{"compound": "TiRh2Si", "space_group": "I4/mmm", "system": "neutral Ti(Rh), 32-atom simulation cell", "method": "r2SCAN", "electronic density of states near the Fermi level (within about 0.4 eV) [states/eV per atom]": 0.429}
{"compound": "Ta4FeP", "space_group": "P4/mcc", "system": "Zn substituting for Fe, 1 in 4", "method": "MS-PBEl", "electronic density of states near the Fermi level (within about 0.4 eV) [states/eV per atom]": 0.771}
{"compound": "TaNb2WS8", "space_group": "P-6m2", "system": "Se substituting for S (site 3 of 4), 1 in 32", "method": "GFN1-xTB (tight binding)", "remark": "doubtful: the cells may differ in a second way, such as a distortion that only some of them made, so their differences needn't come from the stated change", "electronic density of states near the Fermi level (within about 0.4 eV) [states/eV per atom]": 0.670}
{"compound": "Au3In4Sn2", "space_group": "P-3m1", "system": "neutral Sn(i), 36-atom simulation cell", "method": "HSE06", "electronic density of states near the Fermi level (within about 0.4 eV) [states/eV per atom]": 0.306}
{"compound": "Sn3Ge3Si2C4", "space_group": "P1", "method": "HSE06", "electronic density of states near the Fermi level (within about 0.4 eV) [states/eV per atom]": 0.066}
{"compound": "A15 Mo3Ge", "space_group": "Pm-3n", "system": "W substituting for Mo, 4.17% W", "method": "PBEsol", "electronic density of states near the Fermi level (within about 0.4 eV) [states/eV per atom]": 0.504}
{"compound": "Nb5SnGe2", "space_group": "Fmmm", "system": "V substituting for Nb (site 2 of 3), 1 in 20", "method": "r2SCAN", "electronic density of states near the Fermi level (within about 0.4 eV) [states/eV per atom]": 0.440}
{"compound": "CaPd4Ga2Al", "space_group": "R-3m", "system": "neutral Al(Ga), 32-atom simulation cell", "method": "r2SCAN", "electronic density of states near the Fermi level (within about 0.4 eV) [states/eV per atom]": 0.312}
{"compound": "Sn3Ge5", "space_group": "Cm", "system": "Sb(Sn) (site 3 of 3), 1 out of 12", "method": "LAK", "electronic density of states near the Fermi level (within about 0.4 eV) [states/eV per atom]": 0.157}
{"compound": "ThIrSi3", "space_group": "I4mm", "system": "neutral H interstitial, 25-atom cell", "method": "HSE12", "electronic density of states near the Fermi level (within about 0.4 eV) [states/eV per atom]": 0.262}
{"compound": "CaLaPd5As2", "space_group": "P4/mmm", "system": "neutral v(Pd) (12-fold site), 36-atom simulation cell", "method": "HSE06", "electronic density of states near the Fermi level (within about 0.4 eV) [states/eV per atom]": 0.288}
{"compound": "ZrCo3B2", "space_group": "R-3m", "system": "Hf(Zr) (site 1 of 2), 1 out of 6", "method": "PBEsol", "electronic density of states near the Fermi level (within about 0.4 eV) [states/eV per atom]": 0.553}